Calculated properties

bare Cu(111), reaction CH3S* → CH3* + S* at a full inhibitor layer of methanethiol (bound by MeSH → CH3S* + ½ H2; 6.1 per nm²), 1.48 nm² cell by transition-state theory on optB88-vdW//r2SCAN+rVV10 (remark: r2SCAN+rVV10 missed its lab check on layers' densities and losses) -> Arrhenius activation energy for the forward reaction (250 °C) 1.25 eV, log10(k$_f$/s⁻¹) at 250 °C 0.8, base-10 logarithm of the per-site forward rate in s⁻¹ at 250 °C, assuming no reverse reaction 0.8
RuAl(110) (clean surface), surface Ru atom (bonded to 6 Al and 4 Ru, and to F of the adsorbate; level with the adsorbate-free surface's top heavy atom) beside adsorbed atomic F, coverage 1.00 × 10¹⁴ cm⁻² by PBEsol ΔSCF on r2SCAN+rVV10 geometries (remark: its lab check passed, but had no case like this; its calibration, in a metal, may not carry over) -> ruthenium 3d5/2 electron binding energy below the Fermi level after calibration against a single experimental peak 278.56 eV
amorphous In-Ga-Zn oxide (In:Ga:Zn = 2:1:1), O atom (bonded to 3 In and 1 Ga at 2.07 to 2.21 Å), defect-free, quenched sample 4 by LAK on r2SCAN geometries (remark: such values missed their lab check; a learned potential made the glass) -> C_Q(¹⁷O) 2.71 MHz
clean (100)-oriented TiN surface, reaction Mo(NtBu)2(NMe2)2 → C12H29MoN4* + H* (by C-H scission, with the H going to the surface's N; Mo(NtBu)2(NMe2)2 = bis(tert-butylimido)bis(dimethylamido)molybdenum), 1.78 nm² surface unit cell by r2SCAN+rVV10 (remark: not checked against measurements; other bonds change too; the product is barely a minimum) -> reaction energy with the products still adsorbed, referenced to the separated reactants -2.49 eV